r²SCAN predicts that Ba2IrCuGa6 (R-3m) has a D(E_F) with spin-orbit interaction of 0.40 per eV per atom.
r2SCAN+rVV10 predicts that CaSb2Y2 (P4/mbm) has a D(E_F) with spin-orbit interaction of 0.25 per eV per atom.
r²SCAN gives H8PaSr2 (Immm) a D(E_F) with spin-orbit interaction of 0.13 per eV per atom.
r²SCAN gives Bi3GePd12 (P4/mmm) a D(E_F) with spin-orbit interaction of 0.64 per eV per atom.
r²SCAN gives AsCu2Sb (Amm2) a D(E_F) with spin-orbit interaction of 0.35 per eV per atom.
r²SCAN predicts that CoSbTe (Pmn21) has a D(E_F) with spin-orbit interaction of 0.22 per eV per atom.
r²SCAN gives GaIr3La3 (Cmcm) a D(E_F) with spin-orbit interaction of 0.49 per eV per atom.
r²SCAN predicts that Ca3In7Pt4 (C2/m) has a D(E_F) with spin-orbit interaction of 0.38 per eV per atom.
r²SCAN gives AgIrLa3 (Pnma) a D(E_F) with spin-orbit interaction of 0.83 per eV per atom.
r²SCAN gives AlHf3Rh4 (P4/mmm) a D(E_F) with spin-orbit interaction of 0.59 per eV per atom and a cohesive energy E_c including the spin-orbit interaction of 6.29 eV per atom.
r²SCAN predicts that Ta5Nb2Mn (Pbam) has a D(E_F) with spin-orbit interaction of 1.06 per eV per atom and a cohesive energy E_c including the spin-orbit interaction of 6.66 eV per atom.
r²SCAN predicts that AuCoZr2 (Amm2) has a D(E_F) with spin-orbit interaction of 0.41 per eV per atom.
r²SCAN predicts that Ge3Ir4MgSr2 (P-4m2) has a D(E_F) with spin-orbit interaction of 0.36 per eV per atom.
r²SCAN predicts that CoGaRhTa (F-43m) has a D(E_F) with spin-orbit interaction of 0.15 per eV per atom.
r2SCAN+rVV10 predicts that BiSbSe5Sr2 (Cmc21) has a D(E_F) with spin-orbit interaction of 0.06 per eV per atom.
r2SCAN+rVV10 gives La5P4Sb (C2/m) a D(E_F) with spin-orbit interaction of 0.06 per eV per atom.